Computed values

Within r2SCAN meta-GGA, a Sb_Ta center (site 1 of 2) in orthorhombic TaIr (Pmma) (on 1 of 12 sublattice sites) is found to have an electronic density of states near the Fermi level (within about 0.4 eV) of 0.690 states/eV per atom.
Within DFT (PBEsol), trigonal Ni₂Ag₂Cu₂Al₉ (P3m1) is found to have an electronic density of states near the Fermi level (within about 0.4 eV) of 0.238 states/eV per atom.
A V_Cu[0] center (site 4 of 5) in monoclinic NiCu₇ (P2/m) (supercell of 32 atoms) was studied in DFT (PBEsol), where its electronic density of states near the Fermi level (within about 0.4 eV) equals 0.473 states/eV per atom.
Within DFT (PBEsol), Pd substituting for Ru in RuIrCo (I4mm) (1 in 9) is found to have an electronic density of states near the Fermi level (within about 0.4 eV) of 1.235 states/eV per atom, a spin polarization near the Fermi level of -3.24 %, a total magnetization of the cell of 9.609 Bohr magnetons and a maximum local spin moment of 1.074 Bohr magnetons.
Within r2SCAN meta-GGA, trigonal Ta₃W₂Mo₂P₇ (P3m1) is found to have an electronic density of states near the Fermi level (within about 0.4 eV) of 0.339 states/eV per atom.
Within DFT (PBEsol), an Au_Pd center (14-fold site) in orthorhombic Pd₃B (Pnma) (on 1 of 24 sublattice sites) is found to have an electronic density of states near the Fermi level (within about 0.4 eV) of 0.380 states/eV per atom.
Within DFT (PBEsol), a V_Ba[0] center in rhombohedral Ba₂Pd₆SnP (R3̄m) (supercell of 30 atoms) (remark: doubtful: the average over energy may be far from the value at the Fermi level itself, and can even change the other way) is found to have an electronic density of states near the Fermi level (within about 0.4 eV) of 0.401 states/eV per atom.
rhombohedral CoRh₂SeS₃ (R3̄m) was studied in DFT (PBEsol), where its electronic density of states near the Fermi level (within about 0.4 eV) equals 0.576 states/eV per atom, its polycrystalline shear modulus in the Voigt-Reuss-Hill approximation equals 47.82 GPa, its E_VRH equals 129.7 GPa, its highest Gamma-point phonon wavenumber of the calculated cell equals 399.9 1/cm, its Poisson's ratio νH in the Hill approximation equals 0.356 and its polycrystalline longitudinal sound velocity equals 5.728 km/s.
A Ta_Sc center in tetragonal ScHfIr₂ (P4/mmm) (on 1 of 8 sublattice sites) was studied in r²SCAN+SOC (remark: doubtful), where its electronic density of states near the Fermi level (within about 0.4 eV) equals 0.595 states/eV per atom.
A Sb_Si center in trigonal Y₃Ag₃Si₂Ge (P31m) (on 1 of 6 sublattice sites) was studied in vdW-DF-C09, where its electronic density of states near the Fermi level (within about 0.4 eV) equals 0.237 states/eV per atom.
A Ga_Pt[0] center in rhombohedral Mg₂PtGaO₆ (R3) (supercell of 40 atoms) was studied in DFT (PBEsol) (remark: doubtful: the average over energy may be far from the value at the Fermi level itself, and can even change the other way), where its electronic density of states near the Fermi level (within about 0.4 eV) equals 0.450 states/eV per atom.
Rh substituting for Co (site 1 of 3) in UCo3 (C2/m) (1 in 27) was studied in SCAN+rVV10, where its electronic density of states near the Fermi level (within about 0.4 eV) equals 1.484 states/eV per atom.
Within rev-vdW-DF2, orthorhombic Nb₅Ge₂Sb (Fmmm) is found to have an electronic density of states near the Fermi level (within about 0.4 eV) of 0.590 states/eV per atom.
Within HSE06 hybrid DFT, La2Ir5B4 (Fmmm) is found to have an electronic density of states near the Fermi level (within about 0.4 eV) of 0.209 states/eV per atom.
A neutral Ni-on-Co antisite (site 2 of 2) in Co2NiAl (I-4m2) (32-atom cell) was studied in r2SCAN meta-GGA, where its electronic density of states near the Fermi level (within about 0.4 eV) equals 0.766 states/eV per atom, its spin polarization near the Fermi level equals -59.33 %, its total magnetization of the cell equals 24.34 Bohr magnetons and its maximum local spin moment equals 1.848 Bohr magnetons.
In5GaN4As2 (P1) was studied in SG4, where its electronic density of states near the Fermi level (within about 0.4 eV) equals 0.076 states/eV per atom.
Ge substituting for C (next to 3 Mo and 3 Zr) in Zr2TiMoC4 (R3m) (1 in 16) was studied in HSE06 hybrid DFT (remark: doubtful: the cell, or its vacuum, may be too small for this result), where its electronic density of states near the Fermi level (within about 0.4 eV) equals 0.150 states/eV per atom.
Within DFT-LDA, an Al_Si[0] center in trigonal LaAl₂Si₂ (P3̄m1) (supercell of 45 atoms) is found to have an electronic density of states near the Fermi level (within about 0.4 eV) of 0.332 states/eV per atom.
Within r²SCAN+SOC, a Fe_Ir center in tetragonal CaIr₂Ge₂ (I4/mmm) (on 1 of 10 sublattice sites) is found to have an electronic density of states near the Fermi level (within about 0.4 eV) of 0.330 states/eV per atom.
A neutral Sn vacancy in CsSnSb (C2/m) (36-atom cell) was studied in HSE06 hybrid DFT, where its electronic density of states near the Fermi level (within about 0.4 eV) equals 0.228 states/eV per atom.
A Cu_Mn center in tetragonal MoMnFeAl (P4mm) (on 1 of 8 sublattice sites) was studied in v2-sregTM, where its electronic density of states near the Fermi level (within about 0.4 eV) equals 0.578 states/eV per atom.
Within rVV10, a Se_Mo[0] center (site 2 of 3) in trigonal TaMo₃Se₇Te (P3m1) (supercell of 36 atoms) is found to have an electronic density of states near the Fermi level (within about 0.4 eV) of 0.367 states/eV per atom.
Sn substituting for Mg in AlB2-type MgB2 (P6/mmm) (1 in 24) was studied in DFT (PBEsol), where its electronic density of states near the Fermi level (within about 0.4 eV) equals 0.221 states/eV per atom.
Within DFT (PBEsol), a Fe_Ni center in cubic Ta₃Ni (Pm3̄n) (on 1 of 8 sublattice sites) is found to have an electronic density of states near the Fermi level (within about 0.4 eV) of 0.921 states/eV per atom.